Simulation summary

At the r2SCAN level, B4P3As in Amm2 (at the lattice parameters of B4P3Sb) shows a Hill shear modulus of 142.8 GPa, a polycrystalline Young's modulus (Hill) of 304.2 GPa, a Poisson's ratio (Voigt–Reuss–Hill average) of 0.065, a longitudinal sound velocity vl (polycrystalline) of 9.608 km/s and a S-wave velocity of the polycrystalline material of 6.554 km/s.
According to MEAM (force field), MnCo4Ni4 in I4/mmm has a Hill shear modulus of 78.99 GPa, a polycrystalline Young's modulus (Hill) of 208.8 GPa, a C11 of 318.8 GPa, a C12 of 114.4 GPa, a C13 of 154.4 GPa and a C33 of 270.8 GPa.
At the PET-OMat-S (machine-learned potential) level, Mg3NbIr4 in I4/mmm shows a Hill shear modulus of 83.88 GPa, a polycrystalline Young's modulus (Hill) of 215.4 GPa, a highest phonon frequency at q = 0 for the cell used in the calculation of 357.0 cm⁻¹, a relative energy vs. P4/mmm ordering of 22.80 meV atom⁻¹, a Poisson's ratio (Voigt–Reuss–Hill average) of 0.284 and a longitudinal sound velocity vl (polycrystalline) of 4.707 km/s.
At the r2SCAN level, K2Li2HfTe4 in C2/m shows a Hill shear modulus of 16.13 GPa, a polycrystalline Young's modulus (Hill) of 40.13 GPa, a Poisson's ratio (Voigt–Reuss–Hill average) of 0.244, a longitudinal sound velocity vl (polycrystalline) of 3.157 km/s and a S-wave velocity of the polycrystalline material of 1.837 km/s.
At the MACE-MPA-0 (machine-learned potential) level, Rh2Co3PtAl2 in Pmmm shows a Hill shear modulus of 67.56 GPa, a polycrystalline Young's modulus (Hill) of 180.9 GPa, a Poisson's ratio (Voigt–Reuss–Hill average) of 0.339, a longitudinal sound velocity vl (polycrystalline) of 5.256 km/s, a S-wave velocity of the polycrystalline material of 2.597 km/s and a θD from elastic constants of 368.3 K.
According to SevenNet-0 (machine-learned potential), HfIrCu in Cmcm has a Hill shear modulus of 32.63 GPa, a polycrystalline Young's modulus (Hill) of 91.65 GPa, a Poisson's ratio (Voigt–Reuss–Hill average) of 0.404, a longitudinal sound velocity vl (polycrystalline) of 3.698 km/s, a S-wave velocity of the polycrystalline material of 1.482 km/s and a θD from elastic constants of 197.6 K.
At the SevenNet-l3i5 (machine-learned potential) level, PdCoPt4 in Pmmm shows a Hill shear modulus of 71.82 GPa, a polycrystalline Young's modulus (Hill) of 196.0 GPa, a Poisson's ratio (Voigt–Reuss–Hill average) of 0.364, a longitudinal sound velocity vl (polycrystalline) of 4.382 km/s, a S-wave velocity of the polycrystalline material of 2.024 km/s and a θD from elastic constants of 275.7 K.
According to PET-OMat-S (machine-learned potential), Mn5Co2Ni5 in C2/m has a Hill shear modulus of 85.21 GPa, a polycrystalline Young's modulus (Hill) of 217.8 GPa, a Poisson's ratio (Voigt–Reuss–Hill average) of 0.278, a longitudinal sound velocity vl (polycrystalline) of 5.729 km/s, a S-wave velocity of the polycrystalline material of 3.177 km/s and a θD from elastic constants of 470.3 K.